Formula & Case & Theory & Result \\
\hline
surface obtained by adding 4.7 HCl units per nm² to clean Ge(100) with p(2×2) dimer buckling & recoil ejection of Cl from the surface, one trajectory with 4.224 eV imparted along the outward normal to the topmost atom, Cl, held to the surface by 1 Cl-Ge bond, 1.28 nm² surface cell at 0 K & r2SCAN molecular dynamics & E_kin,⊥ of the Cl atom at 12.9 fs 3.23 eV; E_kin,⊥ of the Cl atom at 23.84 fs 2.30 eV; E_kin,⊥ of the Cl atom at 41.44 fs 1.36 eV; E_kin,⊥ of the Cl atom at 61.24 fs 0.87 eV; E_kin,⊥ of the Cl atom at 85.44 fs 0.60 eV \\
chlorinated α-Al2O3(0001), with 5.1 terminal Cl and 5.1 bridging OH per nm² & recoil ejection of Cl from the surface, kick along the outward normal to the Cl atom, which has 1 Cl-Al bond to the surface and is outermost, 1.37 nm² cell at 0 K, one trajectory after a recoil of 6.463 eV & r2SCAN molecular dynamics & E_kin,⊥ of the Cl atom at 8.8 fs 5.35 eV; E_kin,⊥ of the Cl atom at 19.3 fs 3.72 eV; E_kin,⊥ of the Cl atom at 31.3 fs 2.44 eV; E_kin,⊥ of the Cl atom at 47.8 fs 1.45 eV; E_kin,⊥ of the Cl atom at 67.3 fs 0.96 eV \\